We ran PBEsol on ScNi in Pm-3m and found that its density is 5.66 g/cm³, its energy above competing phases is -48 meV/atom and its states at Fermi level is 0.67 per eV per atom. We ran B3LYP on Ca3MnZr4(AsO4)8 in I-42m and found that its density is 4.57 g/cm³ and its energy above competing phases is 41 meV/atom. We ran r2SCAN on MnCo3Al4 in I4/mmm and found that its density is 5.92 g/cm³, its energy above competing phases is 71 meV/atom, its cohesive energy is 4.38 eV/atom and its states at Fermi level is 0.33 per eV per atom. We ran r2SCAN on potassium trivanadate in P21/m and found that its density is 3.32 g/cm³, its energy above competing phases is -7 meV/atom and its cohesive energy is 5.66 eV/atom. We ran r2SCAN+rVV10 on Sr2Bi2Se5 in P-3m1 and found that its density is 6.15 g/cm³, its energy above competing phases is 36 meV/atom and its cohesive energy is 3.77 eV/atom. When Na2GeS3 (P21/c) is measured, the density is 2.51 g/cm³ (monoclinic). When Na2GeS3 in P21/c is calculated with r2SCAN, the density is 2.55 g/cm³, the energy above competing phases is -10 meV/atom and the cohesive energy is 3.47 eV/atom. When Ta2C (hexagonal) is measured, the density is 15.1 g/cm³ (298 K) and the cohesive energy is 8.58 eV per atom (atomization energy from thermochemical data at 298 K). We ran r2SCAN on tantalum hemicarbide in Pbcn and found that its density is 15.02 g/cm³, its energy above competing phases is 51 meV/atom, its cohesive energy is 8.49 eV/atom and its states at Fermi level is 0.28 per eV per atom. When Cu2CdGeTe2S2 in C2 is calculated with r2SCAN+rVV10, the density is 5.57 g/cm³, the energy above competing phases is 39 meV/atom and the cohesive energy is 3.43 eV/atom. When YMgSn in P-62m is calculated with r2SCAN, the density is 5.05 g/cm³, the energy above competing phases is 70 meV/atom, the cohesive energy is 3.63 eV/atom and the states at Fermi level is 0.48 per eV per atom. We ran r2SCAN on CdHf4N3 in P63/mmc and found that its density is 12.76 g/cm³, its energy above competing phases is 35 meV/atom, its cohesive energy is 6.56 eV/atom and its states at Fermi level is 0.39 per eV per atom. When HfW2N in P4/nmm is calculated with r2SCAN, the density is 16.74 g/cm³, the energy above competing phases is 70 meV/atom, the cohesive energy is 7.66 eV/atom and the states at Fermi level is 0.46 per eV per atom. We ran r2SCAN on Ag3PS4 in Pmn21 and found that its density is 4.66 g/cm³, its energy above competing phases is -21 meV/atom and its cohesive energy is 3.24 eV/atom. We ran r2SCAN on AuCd5 in P-62m and found that its density is 10.35 g/cm³, its energy above competing phases is 34 meV/atom, its cohesive energy is 1.54 eV/atom and its states at Fermi level is 0.26 per eV per atom. When Ca8Mn8AlSi7O32 in P1 is calculated with HSE06, the density is 3.47 g/cm³ and the energy above competing phases is 14 meV/atom. We ran r2SCAN on GaV2O4 in I41/amd and found that its density is 5.36 g/cm³, its energy above competing phases is -24 meV/atom, its cohesive energy is 5.79 eV/atom and its states at Fermi level is 0.17 per eV per atom. Experimentally, CaLa2S4 (I-43d) has a density of 4.524 g/cm³. When calcium lanthanum sulfide in I-42d is calculated with r2SCAN+rVV10, the density is 4.56 g/cm³, the energy above competing phases is 6 meV/atom and the cohesive energy is 5.79 eV/atom.